- monoclinic Lu2O3, sulfur substituting for oxygen (site 2 of 5), substituted fraction x = 1/18: mBEEF (remark: doubtful: it includes the strain energy of another functional's geometry) substitution energy 4.2 eV
- MgYAl4 in P-3m1, Sn substituting for Mg, 1 in 6: AM05 (remark: doubtful: it includes the strain energy of another functional's geometry) substitution energy 0.2 eV
- Li2LaBiSe4 in No. 10, phosphorus substituting for selenium (next to 2 Bi, 1 La and 3 Li), substituted fraction x = 1/16: PET-OMat-S (machine-learned potential) substitution energy 1.9 eV
- cubic antiperovskite Ca3GeO, barium substituting for calcium, substituted fraction x = 1/21: DFT-HSE06 (remark: doubtful: it includes the strain energy of another functional's geometry) substitution energy 1.0 eV
- ordered AlP0.5As0.5 in No. 21, silicon substituting for arsenic (site 1 of 2), substituted fraction x = 1/12: MACE-MPA-0 (machine-learned potential) substitution energy 1.7 eV
- CaMgCu in No. 14, indium substituting for magnesium, substituted fraction x = 1/8: DFT-HSE06 substitution energy -0.7 eV
- CV2 in No. 164, chlorine substituting for carbon, substituted fraction x = 1/9: SCAN+rVV10 (remark: doubtful: it includes the strain energy of another functional's geometry) substitution energy 3.0 eV
- Zr2SbP in P63/mmc, Sc substituting for Zr, 1 in 16: r2SCAN-L (remark: doubtful: it includes the strain energy of another functional's geometry) substitution energy -0.1 eV
- Sr3Zn2Sn4 in C2/m, Sb substituting for Sn (3-fold site), 1 in 12: DFT-r2SCAN substitution energy -0.2 eV
- CaTi2O4 in No. 63, lithium substituting for titanium, substituted fraction x = 1/12: rev-vdW-DF2 (remark: doubtful: it includes the strain energy of another functional's geometry) substitution energy 0.0 eV
- Na2SnF6 in No. 162, mercury substituting for sodium, substituted fraction x = 1/6: SevenNet-0 (machine-learned potential) substitution energy 4.3 eV
- Hf5Ga in No. 65, lead substituting for gallium, substituted fraction x = 1/6: DFT-r2SCAN substitution energy 0.7 eV
- AlB2-type TaB2, cadmium substituting for tantalum, substituted fraction x = 1/24: r2SCAN+SOC substitution energy 4.5 eV
- L12 Ni3Fe in No. 221, ruthenium substituting for iron, substituted fraction x = 1/8: optB86b-vdW (remark: doubtful: it includes the strain energy of another functional's geometry) substitution energy 1.0 eV
- Mg3Ni5O8 in No. 166, palladium substituting for nickel (site 1 of 3), substituted fraction x = 1/10: r2SCAN+rVV10 (remark: not the ground state; doubtful: the cells may be in different spin or electronic states, so their differences needn't come from the stated change) substitution energy 1.9 eV
- MoN in No. 194, silver substituting for molybdenum (site 2 of 2), substituted fraction x = 1/16: DFT (LDA) (remark: doubtful: it includes the strain energy of another functional's geometry) substitution energy 4.5 eV
- ordered In0.75Al0.25As0.5Sb0.5 in No. 8, germanium substituting for antimony (site 1 of 4), substituted fraction x = 1/8: rev-vdW-DF2 (remark: doubtful: it includes the strain energy of another functional's geometry) substitution energy 0.6 eV
- AlAsSiS, indium substituting for aluminum in a sheet, substituted fraction x = 1/12: DFT-r2SCAN substitution energy 0.7 eV
- RuNi7 in No. 225, manganese substituting for ruthenium, substituted fraction x = 1/4: r2SCAN+rVV10 substitution energy -1.4 eV
- ordered In0.8Al0.2P0.8As0.2 in No. 44, zinc substituting for indium (site 3 of 4), substituted fraction x = 1/12: DFT-HSE06 (remark: doubtful: it includes the strain energy of another functional's geometry) substitution energy 1.0 eV
- ordered In0.375Ga0.375Al0.25Sb in No. 8, silicon substituting for gallium (site 1 of 3), substituted fraction x = 1/9: DFT-HSE06 (remark: doubtful: it includes the strain energy of another functional's geometry) substitution energy 1.7 eV
- Nb2O5 in No. 2, tin substituting for niobium, substituted fraction x = 1/8: DFT-r2SCAN substitution energy 6.2 eV
- In5Al3As2Sb6 in Pm, Se substituting for As (next to 3 Al and 1 In), 1 in 4: DFT-r2SCAN (remark: doubtful) substitution energy 0.2 eV
- CuBS2 in I-42d, Li substituting for B, 1 in 10: DFT-HSE06 (remark: doubtful: it includes the strain energy of another functional's geometry) substitution energy 0.8 eV
- HfWCr4 in No. 216, copper substituting for chromium, substituted fraction x = 1/16: BLYP (remark: doubtful: it includes the strain energy of another functional's geometry) substitution energy 0.6 eV
- In8N3As5 in No. 25, selenium substituting for arsenic (site 1 of 3), substituted fraction x = 1/10: DFT-r2SCAN substitution energy -0.8 eV
- Ta8V in No. 139, scandium substituting for tantalum (14-fold site), substituted fraction x = 1/24: DFT-HSE06 (remark: doubtful: it includes the strain energy of another functional's geometry) substitution energy 0.7 eV
- IrZn15 in P-6m2, Cd substituting for Zn (site 1 of 5), 1 in 45: SOGGA11 (remark: doubtful: it includes the strain energy of another functional's geometry) substitution energy 0.3 eV
- ordered In0.75Al0.25P0.5Sb0.5 in No. 35, arsenic substituting for antimony, substituted fraction x = 1/8: r2SCAN+SOC (remark: doubtful: it includes the strain energy of another functional's geometry) substitution energy -0.5 eV
- Ca3V2O8 in No. 12, tellurium substituting for calcium (site 2 of 2), substituted fraction x = 1/12: r2SCAN+rVV10 substitution energy 7.9 eV
- ordered BeZnS0.5Te1.5 in No. 115, gold substituting for beryllium, substituted fraction x = 1/8: DFT-r2SCAN substitution energy 1.5 eV
- Mg3Cd2Zn3S8 in Pm, Ga substituting for Mg (site 3 of 3), 1 in 6: DFT-r2SCAN substitution energy 3.1 eV